Calculated properties

Calculations on the W-N pair (W_In–N_O) in InGaZnO₄ (indium gallium zinc oxide) (space group No. 10) (Ga and Zn ordered in rows, charge +1, spin 1/2, on the In site with 6 O at a mean 2.19 Å and the O site with 1 Ga and 3 In at a mean 2.15 Å, about Cs symmetry, nucleus: Ga with 4 O at 1.88 to 2.08 Å and 1 N at 2.04 Å, 3.48 Å from the atom with the most spin) with DD-PBE0 on HSE06 geometries (remark: sensitive to the k-mesh) yield a quadrupole coupling eQVzz/h of ⁶⁹Ga of 9.77 MHz and a net spin on the atom (in its Voronoi cell) of -0.001 electrons.

Calculations on the vacancy-Ge pair (Va_N–Ge_Ga) in wurtzite gallium mononitride (space group No. 186) (charge +1, spin 1/2, about C3v symmetry, nucleus: Ga with 4 N at 1.94 to 1.97 Å, 3.23 Å from the atom with the most spin, mean of 3 alike) with PBEsol on HSE06 geometries yield a quadrupole coupling eQVzz/h of ⁶⁹Ga of 11.0 MHz and a net spin on the atom (in its Voronoi cell) of 0.009 electrons.